SiO$_{2}$(101) (α-cristobalite, 4.9 single silanols/nm²), band of the bend of OH bonded to Si (mixed with the Si-O stretch of OH bonded to Si; the 2nd highest in wavenumber of 3 such; one mode per cell) at the reacting site before the step Zr-O-H* + HfCl4 → Zr-O-HfCl3* + HCl (earlier: ZrCl4 binds at O-H and loses Cl as HCl, then H2O replaces the grafted group's Cl with OH, releasing HCl (three times)), in-plane cell area of 1.6 nm² by rev-vdW-DF2 (remark: not checked against measurements) -> surface-normal component of the infrared intensity per cell 2.0 km/mol